DFT results

ZrIrSi (space group P6̄2m, hexagonal) by DFT-PBEsol → D(E) averaged from about 0.2 eV below to about 0.2 eV above EF 0.506 states/eV per atom
Mo3Ru3Ga2 (space group R3m), +3% biaxial strain in the (0001) plane by mBEEF → D(E) averaged from about 0.2 eV below to about 0.2 eV above EF 0.289 states/eV per atom
TiPt₂Al₄ (space group R3̄m, rhombohedral) by DFT-PBEsol → D(E) averaged from about 0.2 eV below to about 0.2 eV above EF 0.579 states/eV per atom, spin polarization near EF 54.24 %, highest spin moment of any atom 0.482 μ_B
WPtNi2Al4 (space group R3m), +2.25% uniaxial strain along [11-20], other dimensions held by DFT-PBEsol → D(E) averaged from about 0.2 eV below to about 0.2 eV above EF 0.569 states/eV per atom, E_strain 5.852 meV per atom, axial stress under uniaxial loading (tensile positive) 6.085 GPa